With r2SCAN+rVV10 shifted to the HSE06 gap, we obtain for orthorhombic GeSCl2 [Pnna] a direct absorption onset at α = 1 μm⁻¹ of 4.40 eV, a theoretical excess of the optical onset over the energy gap of 0.20 eV, a direct absorption onset at α = 10 μm⁻¹ of 4.66 eV, an absorption coefficient at 589 nm from direct transitions of 0.00 per μm and an ideal PCE at 0.5 μm absorber thickness (direct transitions only) of 0.0 %.
With r²SCAN, we obtain for monoclinic YMg5Au6 [P2/m] a formation energy per atom of -0.65 eV atom⁻¹.
Calculations on orthorhombic Nb12Bi3Sb [Pmmm] with r²SCAN yield a formation energy per atom of -0.12 eV atom⁻¹.
Calculations on monoclinic MnAl2I6Cl2 [C2/m] with r2SCAN+U+rVV10 yield a hole effective mass at 18° from [10−1] of 1.3 m₀, a hole effective mass along b of 2.5 m₀ and a hole effective mass at 20° from [101] of 8.6 m₀.
With r²SCAN, we obtain for orthorhombic Li3GaP2 [Ibam] an electron effective mass along b of 0.29 m₀, an electron mass parallel to the c-axis of 0.41 m₀ and an a-axis electron effective mass of 0.46 m₀.
Calculations on monoclinic ScV3O9 [C2/c] with r²SCAN yield a shear modulus of 23.6 GPa, a tensile modulus of 57.6 GPa, a Poisson's ratio (μ) of 0.22, a crystal density of 2.66 g/cm3, an inverse volume compressibility of 32.5 GPa and an elastic anisotropy index Aᵁ of 0.76.
With r²SCAN, we obtain for tetragonal TiVPt2 [P4/mmm] an EFG tensor eigenvalue Vzz for Ti of 0.19 ×10²¹ V/m², a η of the EFG at Ti of 0.94, a magnitude of e²qQ/h at the Ti site of 1.13 MHz, a highest zero-field quadrupole resonance frequency of the Ti nuclei of 0.220 MHz, an EFG tensor eigenvalue Vzz for V of -2.55 ×10²¹ V/m² and a η of the EFG at V of 0.30.
Calculations on monoclinic CaAu6Sb2 [C2/m] with r²SCAN yield a plasma energy ħω_p of 4.17 eV, an RMS Fermi velocity of 6.83 ×10⁵ m/s, an electrical resistivity times electron MFP of 20.6 ×10⁻¹⁶ Ω m², a smallest principal plasma frequency of 3.46 eV, a plasma frequency along the direction where it is highest of 4.62 eV and a best-axis ρλ of 17.9 ×10⁻¹⁶ Ω m².